First-principles data

Al₂Sm₂SrO₇ (I4/mmm, #139) by r²SCAN → volume 11.4 Å³/atom
PtCu₂Ho₂Ba₃O₁₀ (C2/m, #12), at 300 K by r²SCAN → cubic forces at classical thermal displacements percent of harmonic 16, four phonon percent of heat carrying phonons scattering 6, tunnelling percent of conductivity 8